Task: estimate the HSE06 hybrid DFT result for HgSi<sub>2</sub>O<sub>4</sub> (R-3m, rhombohedral).
Answer: net moment 0.00 μB per atom

Task: estimate the r2SCAN meta-GGA result for Ti<sub>2</sub>HfN<sub>3</sub> (I4/mmm, tetragonal).
Answer: shear modulus 182 GPa and Young's modulus 447 GPa

Task: estimate the r2SCAN meta-GGA result for Mn5Fe5Ga2 (C2/m).
Answer: energy of formation -0.01 eV per atom

Q: What does the study of doping limits (r2SCAN, against HSE06's band edges) give for InRbO<sub>2</sub> (R-3m, rhombohedral)?
A: The p-type doping limit above the valence-band top is 0.76 eV and the n-type doping limit below the conduction-band bottom is 0.19 eV.

Q: What does r2SCAN+D4 give for Li<sub>4</sub>Ge(C<sub>6</sub>H<sub>4</sub>O<sub>2</sub>N)(C<sub>6</sub>H<sub>4</sub>O<sub>3</sub>N)<sub>3</sub>·4H<sub>2</sub>O (P1, triclinic)?
A: The bulk modulus is 20 GPa.

Task: estimate the r2SCAN meta-GGA result for Ga<sub>2</sub>Hg<sub>3</sub>S<sub>6</sub> (P2<sub>1</sub>, monoclinic).
Answer: volume 23.9 Å³ per atom

Task: estimate the HSE06 hybrid DFT result for InN (P4<sub>2</sub>/mnm, tetragonal).
Answer: calculated band gap 0.82 eV
When InN (wurtzite, P63mc) is measured, the band gap is 0.69 eV (298 K).

Q: What does r2SCAN+rVV10 give for the (100) surface of AcSr<sub>4</sub>AsSe<sub>4</sub> (I4/m, tetragonal)?
A: The surface energy is 0.69 J/m².

Q: What does r2SCAN meta-GGA give for the (10-3) surface of CaGe (P2<sub>1</sub>/c, monoclinic)?
A: The surface energy is 0.72 J/m².

Q: What does r2SCAN meta-GGA give for Ac<sub>3</sub>Ba<sub>2</sub>AsS<sub>4</sub> (I4/mmm, tetragonal)?
A: The volume is 31.1 Å³ per atom.

Q: What does r2SCAN+U give for Bi<sub>10</sub>Cu<sub>3</sub>Nb (I4/m, tetragonal)?
A: The density is 10.14 g/cm³ and the states at Fermi level is 0.40 per eV per atom.

Q: What does r2SCAN meta-GGA give for Co<sub>4</sub>Zr<sub>3</sub>Si<sub>4</sub> (Immm, orthorhombic)?
A: The volume is 14.1 Å³ per atom.